DFT results

formula, symmetry, case, theory, length of lattice vector a [Å], lattice parameter b [Å], cell length c [Å], average distance from the dopant site to its 6 nearest neighbors [Å], change in average atomic volume [%]
S1 Sb2 Se1 Te1, P2/m, "Hg at the Sb position (Hg_Sb) (next to 2 S, 1 Se and 3 Te), dopant: Hg, 25%", PBE+D3(BJ), 6.874, 4.041, 9.677, 2.984, -2.472